{"compound": "Mo(NMe2)4 adsorbed on bare Mo(110)", "system": "0.89 intact molecules per nm²", "method": "r2SCAN+rVV10", "remark": "partly dissociated, with a bond stretched by over 18%", "deformation energy of the surface [eV]": 0.49, "deformation energy of the adsorbate [eV]": 5.73, "interaction energy of the deformed adsorbate and surface [eV]": -10.50, "nonlocal dispersion term of the adsorption energy [eV]": -1.49}
{"compound": "Si₂H₆ on fluorinated monoclinic HfO₂(1̄11) with 18.3 F/nm²", "system": "0.76 intact molecules per nm²", "method": "r2SCAN+rVV10", "remark": "the surface is metastable, as it has a lower form", "deformation energy of the surface [eV]": 0.15, "deformation energy of the adsorbate [eV]": 0.05, "interaction energy of the deformed adsorbate and surface [eV]": -0.63, "nonlocal dispersion term of the adsorption energy [eV]": -0.30}
{"compound": "CF3COOH adsorbed on bare anatase TiO2(101)", "system": "coverage 0.86 per nm², intact", "method": "r2SCAN+rVV10", "deformation energy of the surface [eV]": 0.37, "deformation energy of the adsorbate [eV]": 0.31, "interaction energy of the deformed adsorbate and surface [eV]": -2.01, "nonlocal dispersion term of the adsorption energy [eV]": -0.30}
{"compound": "AlMe3 adsorbed on AlN(10-10), with one F on each top Al and one H on each top N", "system": "1.08 intact molecules per nm²", "method": "r2SCAN+rVV10", "deformation energy of the surface [eV]": 0.09, "deformation energy of the adsorbate [eV]": 0.20, "interaction energy of the deformed adsorbate and surface [eV]": -1.25, "nonlocal dispersion term of the adsorption energy [eV]": -0.35}
{"compound": "WCl6 adsorbed on bare Si(100), with buckled dimers (p(2×2))", "system": "coverage 0.85 per nm², intact", "method": "r2SCAN+rVV10", "remark": "partly dissociated, with a bond stretched by over 18%; at best metastable, as a reacted form is lower in r2SCAN+rVV10", "deformation energy of the surface [eV]": 0.71, "deformation energy of the adsorbate [eV]": 2.36, "interaction energy of the deformed adsorbate and surface [eV]": -6.49, "nonlocal dispersion term of the adsorption energy [eV]": -0.42}
{"compound": "HCl adsorbed on monolayer WSe₂ (freestanding)", "system": "0.66 intact molecules per nm²", "method": "r2SCAN+rVV10", "deformation energy of the surface [eV]": 0.00, "deformation energy of the adsorbate [eV]": 0.00, "interaction energy of the deformed adsorbate and surface [eV]": -0.16, "nonlocal dispersion term of the adsorption energy [eV]": -0.09, "zero-point energy change on adsorption [eV]": 0.02, "highest harmonic wavenumber of the adsorbate [cm-1]": 2804}
{"compound": "(allyl)(cyclopentadienyl)palladium adsorbed on hydroxylated α-Al2O3(0001), with 15.3 bridging OH per nm²", "system": "0.73 intact molecules per nm²", "method": "r2SCAN+rVV10", "deformation energy of the surface [eV]": 0.02, "deformation energy of the adsorbate [eV]": 0.01, "interaction energy of the deformed adsorbate and surface [eV]": -0.91, "nonlocal dispersion term of the adsorption energy [eV]": -0.45}
{"compound": "HCOOH adsorbate on the (0001) surface of α-quartz SiO₂ with a geminal silanol coverage of 9.7 per nm²", "system": "0.70 intact molecules per nm²", "method": "r2SCAN+rVV10", "deformation energy of the surface [eV]": 0.64, "deformation energy of the adsorbate [eV]": 0.12, "interaction energy of the deformed adsorbate and surface [eV]": -1.39, "nonlocal dispersion term of the adsorption energy [eV]": -0.13, "zero-point energy change on adsorption [eV]": 0.05, "highest harmonic wavenumber of the adsorbate [cm-1]": 3059}
{"compound": "HCHO on hydroxylated monoclinic ZrO₂(1̄11) with 4.5 bridging OH per nm²", "system": "0.75 intact molecules per nm²", "method": "r2SCAN+rVV10", "remark": "a bond of the surface opens", "deformation energy of the surface [eV]": 1.65, "deformation energy of the adsorbate [eV]": 1.47, "interaction energy of the deformed adsorbate and surface [eV]": -4.66, "nonlocal dispersion term of the adsorption energy [eV]": -0.16, "zero-point energy change on adsorption [eV]": 0.18, "highest harmonic wavenumber of the adsorbate [cm-1]": 3031}
{"compound": "MgCp2 adsorbed on bare cubic TaN(100), distorted", "system": "0.65 intact molecules per nm²", "method": "r2SCAN+rVV10", "remark": "partly dissociated, with a bond stretched by over 18%; the thin slab distorts; the surface is metastable, as it has a lower form", "deformation energy of the surface [eV]": 0.28, "deformation energy of the adsorbate [eV]": 1.41, "interaction energy of the deformed adsorbate and surface [eV]": -3.28, "nonlocal dispersion term of the adsorption energy [eV]": -0.74}
{"compound": "BuOH adsorbed on Ru(0001), with a full layer of H in fcc hollows", "system": "coverage 0.99 per nm², intact", "method": "r2SCAN+rVV10", "deformation energy of the surface [eV]": 0.01, "deformation energy of the adsorbate [eV]": 0.02, "interaction energy of the deformed adsorbate and surface [eV]": -0.58, "nonlocal dispersion term of the adsorption energy [eV]": -0.40}
{"compound": "SiMe3(NMe2) adsorbed on TiN(111), with a full layer of NH in the places of the next N", "system": "coverage 1.08 per nm², intact", "method": "r2SCAN+rVV10", "remark": "an idealized termination", "deformation energy of the surface [eV]": 0.02, "deformation energy of the adsorbate [eV]": 0.01, "interaction energy of the deformed adsorbate and surface [eV]": -0.68, "nonlocal dispersion term of the adsorption energy [eV]": -0.47}